Computed values

According to rev-vdW-DF2, a ZrSSe (S-Zr-Se from the bottom) on SnSe2 bilayer midway between AbC AbC and AbC BcA stacking (atomic planes listed from the bottom, A/B/C for anions, layers strained to share one in-plane unit cell) (remark: not checked against measurements; sensitive to the choice of valence shells) has an energy relative to AbC AbC stacking of 21.71 meV per unit cell and an interlayer spacing between the facing atomic planes of 3.123 Å.